- MnNBr [P-6m2]: r²SCAN (remark: not the ground state; doubtful: it includes the strain energy of another functional's geometry) formation energy from the elements -0.47 eV/atom
- HfW5CN5 [P3m1]: PET-OMAD-S (machine-learned potential) softest optical mode frequency at q = 0 (negative if unstable) 32.88 1/cm
- cubic double perovskite TaScBa2O6: r²SCAN (remark: doubtful: it includes the strain energy of another functional's geometry) formation energy from the elements -3.50 eV/atom
- galena (lead sulfide) [Fm-3m], 3 GPa: GLLB-SC electron effective mass m* 0.18 m0 [measured: PbS (Fm-3m) at ambient pressure: electron mass 0.1 m_e]
- VTiMn4O8 [P1]: r²SCAN maximum spin magnetic moment on a single atom 4.500 μ_B
- Cr3InO4Cl4, two-dimensional structure: GGA-PBEsol theoretical band gap 0.93 eV
- Li3AuH4O4 [Cm]: GGA-PBEsol Li-site bond length averaged over the 10 nearest neighbours 2.269 Å
- scandium niobate (ScNbO4) [P-4m2]: GGA-PBEsol mean atomic volume 10.4 Å³/atom
- Hf2PbSrO6 [I4mm]: PW91 (remark: doubtful: it includes the strain energy of another functional's geometry) formation energy from the elements -2.95 eV/atom
- W2Hf4BN [P-3m1]: GGA-PBE formation energy from the elements -0.28 eV/atom
- MoW2Ge2Si4 [Cm], [010] axis strained uniaxially by -1.5%: GGA-PBEsol maximum first-shell bond length around germanium 2.706 Å, average strain perpendicular to the loading direction 0.321 %
- MnO2 [Fd-3m], -1.5% biaxial strain in the (001) plane: GGA-PBEsol magnetization M 1.00 μB per atom
- PbSbS2Br [C2/m]: r2SCAN+rVV10 softest optical mode frequency at q = 0 (negative if unstable) 15.76 1/cm
- TaSi6C5Ge2 [R3m]: GFN1-xTB (tight binding) mean density of states in a window of roughly ±0.4 eV centred on EF 0.316 states/eV per atom
- InBAsP [Pmm2]: GGA-PBE (remark: doubtful: it includes the strain energy of another functional's geometry) formation energy from the elements 0.14 eV/atom
- gallium selenide (GaSe), two-dimensional structure, lattice fixed to that of GaS: PBEsol+D3(BJ) E_vac − E_VBM 5.58 eV
- rhombohedral antimony, -3% biaxial strain in (10-10), no Poisson relaxation: r²SCAN (remark: doubtful) mean density of states in a window of roughly ±0.2 eV centred on EF 0.084 states/eV per atom
- zinc-blende CdTe [F-43m]: HSE theoretical band gap 1.29 eV [measured: band gap 1.45 eV (298 K)]
- Cd2SeTe [P3m1], +3% biaxial strain in the (0001) plane: PET-OMat-S (machine-learned potential) mean atomic volume 34.3 Å³/atom
- Ni3SiO5 [P4/nmm]: PBE+U formation energy from the elements -1.87 eV/atom
- ordered InP0.75As0.25 [Cm], -0.5% (010) biaxial strain: GGA-PBEsol maximum first-shell bond length around indium 2.618 Å, out-of-plane strain normal to (010) 0.362 %
- α-sodium disulfide [P-62m], -1% (0001) biaxial strain: HSE06@PBE theoretical smallest valence-to-conduction band gap at the same k-point 2.736 eV
- ordered Sn0.25Si0.75 [Cm]: r²SCAN mean density of states in a window of roughly ±0.4 eV centred on EF 0.121 states/eV per atom
- Au4InAg [R3]: PET-OMAD-S (machine-learned potential) elastic tensor component C44 29.41 GPa